* NdNi2O6Sb [P-1]: r2SCAN+U+rVV10 calculated density 6.77 g cm⁻³, energy relative to competing phases 80 meV atom⁻¹
* Ga2Ge [C2]: r2SCAN meta-GGA magnetic moment 0.00 μB/atom
* CaMo4Au2 [Pmma]: r2SCAN meta-GGA calculated density 10.62 g cm⁻³, energy relative to competing phases 207 meV atom⁻¹, cohesive energy 4.61 eV atom⁻¹, density of states at the Fermi energy 0.64 per eV per atom
* BeMgTe4Zn2 [I-4]: r2SCAN meta-GGA modulus of rigidity (G) 24 GPa, Young's modulus 61 GPa
* AsScSe2V [P21/m]: r2SCAN+rVV10 magnetic moment 0.00 μB/atom
* CaGa2O5Pt [C2/m]: r2SCAN meta-GGA calculated density 7.33 g cm⁻³, energy relative to competing phases 119 meV atom⁻¹, cohesive energy 4.99 eV atom⁻¹
* KAlSiSe4 [I222]: r2SCAN+rVV10 volume 28.5 Å³ per atom
* Ir8Ni8Sc6Si7 [Fm-3m], (331) surface plane, treated as non-magnetic: r2SCAN meta-GGA surface energy σ 1.92 J/m²
* RbCrV2O7 [P2/c]: r2SCAN+U ΔHf -2.40 eV atom⁻¹
* BiLaO6Sb [P21/c]: r2SCAN+rVV10 ΔHf -2.12 eV atom⁻¹
* SrO2 [C2/c]: HSE06 hybrid DFT theoretical smallest direct band-gap energy Eg,dir 5.34 eV, theoretical Eg^SOC 5.18 eV
* BiRh3S6 [R-3m]: r2SCAN+rVV10 volume 19.0 Å³ per atom